GGA-PBEsol predicts that Zr3TiCo2Ge2 [Pm] has a formation energy of -0.62 eV/atom.
optB88-vdW gives CaCuSn [P-62m] (remark: doubtful: it includes the strain energy of another functional's geometry) a formation energy of -0.42 eV/atom.
r²SCAN gives K2Li2TiSe4 [C222] a formation energy of -1.47 eV/atom.
r2SCAN+rVV10 predicts that NaBa3Ru2O9 [P63/mmc] (remark: not the ground state; doubtful: it includes the strain energy of another functional's geometry) has a formation energy of -2.18 eV/atom.
MS2 predicts that Pb4SeS3 [Cmmm] (remark: doubtful: it includes the strain energy of another functional's geometry) has a formation energy of -0.52 eV/atom.
SevenNet-l3i5 (machine-learned potential) gives LaAuAs [P63/mmc] (remark: doubtful: it relaxed to a cell whose proportions differ from the given one's by over 8%) a formation energy of -1.06 eV/atom.
HSE gives WSiO4 [I41md] (remark: doubtful: it includes the strain energy of another functional's geometry) a formation energy of -2.15 eV/atom.
PET-OMAD-S (machine-learned potential) predicts that Sn3SiGe [R3m] has a formation energy of 0.08 eV/atom.
LDA gives Tl3InTe2 [Cm] (remark: doubtful: it includes the strain energy of another functional's geometry) a formation energy of -0.19 eV/atom.
r²SCAN gives ordered Sn0.75Si0.25O2 [P2/m] a formation energy of -2.02 eV/atom.
PBEsol+D3 gives ordered In0.5Ga0.5Se0.5Te0.5 [P3m1] (remark: doubtful: it includes the strain energy of another functional's geometry) a formation energy of -0.36 eV/atom.
r2SCAN+SOC gives BaCu2P2 [I4/mmm] (remark: doubtful: it includes the strain energy of another functional's geometry) a formation energy of -0.64 eV/atom.
r²SCAN predicts that Nb3Ti3Ge2Si [P-62m] has a formation energy of -0.66 eV/atom.
GGA-PBEsol predicts that Ir2PdGa3 [P4/mmm] has a formation energy of -0.47 eV/atom.
LDA predicts that Ta2Ni3Al [P63/mmc] (remark: doubtful: it includes the strain energy of another functional's geometry) has a formation energy of -0.39 eV/atom.
GGA-PBEsol predicts that Hf2Zr2Zn2In5 [Pm] has a formation energy of -0.29 eV/atom.
HSE gives Pb2MgGeSe2S2 [C2] a formation energy of -0.64 eV/atom.
r2SCAN+D3(BJ) gives ordered NbSnTe2.5S0.5Se [Cm] a formation energy of -0.44 eV/atom.
MS-PBEl predicts that AgTaS3 [Cmcm] (remark: doubtful: it includes the strain energy of another functional's geometry) has a formation energy of -0.57 eV/atom.
LDA gives BaPdZnAl [R3m] (remark: doubtful: it includes the strain energy of another functional's geometry) a formation energy of -0.47 eV/atom.
PET-OMat-S (machine-learned potential) gives Sc4SbTe4 [C2/m] a formation energy of -1.17 eV/atom.
OFR2 gives Mg4NiCu2 [R-3m] (remark: doubtful: it includes the strain energy of another functional's geometry) a formation energy of -0.04 eV/atom.
HSE predicts that Ba2AuO2Br [R-3m] has a formation energy of -2.10 eV/atom.
vdW-DF2 gives Na5HF4 [C2/m] (remark: doubtful: it includes the strain energy of another functional's geometry) a formation energy of -2.56 eV/atom.
r2SCAN+rVV10 predicts that BaNi2Si [R-3m] has a formation energy of -0.44 eV/atom.
vdW-DF-cx gives Au4In5Sn3 [R3m] (remark: doubtful: it includes the strain energy of another functional's geometry) a formation energy of -0.19 eV/atom.
r2SCAN+D3(BJ) gives Cu4Sb4Se3STe4 [Pm] (remark: doubtful: it includes the strain energy of another functional's geometry) a formation energy of -0.11 eV/atom.
r2SCAN+D3(BJ)-ATM predicts that V2CdBr6 [C2/m] (remark: not the ground state) has a formation energy of -1.38 eV/atom.
r2SCAN+D3(BJ) gives InAl4P2As3 [Cm] (remark: doubtful: it includes the strain energy of another functional's geometry) a formation energy of -0.59 eV/atom.
r²SCAN predicts that InSn [I41/amd] has a formation energy of 0.11 eV/atom.
r2SCAN+rVV10 predicts that HfNb2Te6 [C2/m] has a formation energy of -0.62 eV/atom.
GGA-PBEsol predicts that Mg2Cd2S3Te [R3m] has a formation energy of -0.85 eV/atom.